When Hf2TiGeO8 [P2, #3] is calculated with DFT-PBEsol (remark: doubtful), the directional harmonic mean hole mass ⟨1/mh*⟩⁻¹ is 2.336 m0.